compound, case, method, remark, "d(Si_ads–Ru_surf), shortest [Å]", "d(H_ads–Ru_surf), shortest [Å]", length of the longest Si-H bond within the adsorbed species [Å]
SiH3 adsorbed on the Ru(0001) surface with 1.9 preadsorbed acetylacetonate ligands per nm², "1.59 nm² cell, acac: acetylacetonate", rev-vdW-DF2, a bond is so stretched that an adsorbate may be little more than its pieces, 2.34, 1.67, 1.87